Calculated properties

free-standing (001) slab of monoclinic (P21/c) ZrO₂ with 6 cation layers, with 1 H2O taken up on each face per 27 Å² cell by PBEsol on r²SCAN+rVV10 geometries (remark: not checked against measurements; sensitive to the arrangement of H) -> vacuum-level difference ΔE_vac between the two sides (absolute value) 0.00 eV